Computed values

We ran r2SCAN+rVV10 on Ni3In [P63/mmc] and found that its rigidity modulus is 68 GPa and its modulus of elasticity is 182 GPa.